Simulation summary

Q: What does r²SCAN+rVV10 give for MnB₄ (P2₁/c)?
A: The isotropic shear modulus is 265 GPa, the Young's modulus of a randomly oriented polycrystal is 606 GPa, the polycrystalline Poisson's ratio ν is 0.143, the C11 is 560 GPa, the C12 is 84.0 GPa and the C13 is 111 GPa.